removal of one hydrogen atom from an isolated AlH(AsH3) molecule to leave Al(AsH3) | PBE0-D3(BJ)//ωB97X-D3(BJ) (remark: not checked against measurements; the neutral has a lower form) | energy required to break the bond at T = 0 K 2.82 eV
hexacoordinate site on the (100) face of ScF3, reaction Sc(acac)2* + F* + Sn(acac)2(g) → Sc(acac)3* + SnF(acac)(g) at a top Sc atom (originally bonded to 6 F), 1.62 nm² cell | HSE06-D3(BJ)//r2SCAN+rVV10 (remark: not checked against measurements; a state may be metastable; crowded by its periodic images) | ligand-uptake reaction energy 0.95 eV